{"formula": "single O vacancy near where noncrystalline Al₂O₃ meets the (001) face of SnO", "case": "3.8 Å deep in the a-Al₂O₃ layer measured from interface 2, bonded to 3 Al", "xc": "TASK", "remark": "one site in one model; one charge is only metastable; a nearby site is lower; a lower state of another sort isn't counted; not converged with the cell's size; a lower structure may be missing; the same calculation in HSE06 missed its lab check", "defect transition level (+2/+1) above EV of SnO [eV]": -1.27}